First-principles data

formula  system  functional  remark  Cu 2p3/2 core-level binding energy (CLBE, Fermi-level reference, aligned to one measured peak) [eV]  XPS chemical shift of Cu 2p3/2 from the substrate component [eV]  Cu 2p3/2 initial-state shift vs. the substrate line [eV]  final-state (screening) contribution to the Cu 2p3/2 binding energy shift from the substrate line [eV]
bare Cu(110)  surface Cu atom (bonded to 2 H and 7 Cu; 0.2 Å above the adsorbate-free surface's top heavy atom) beside the adsorbed product of the step H2 → H* + H* (H2 dissociates at a bond to H), coverage 0.93 per nm²  r2SCAN ΔSCF on r2SCAN+rVV10 geometries  the product may have lower forms  932.66  -0.14  -0.07  -0.07